Calculated properties

compound, symmetry, method, result
Al5AgPtSr, Imm2, r2SCAN meta-GGA, bulk modulus B 85 GPa
PuTl2I2Br4, C2/m, r2SCAN+U, number of electrons in occupied 5p states per I atom 5.2; VBM-referenced center of mass of the occupied I 5p partial DOS -0.84 eV; number of electrons in occupied 4p states per Br atom 5.3; VBM-referenced center of mass of the occupied Br 4p partial DOS -1.62 eV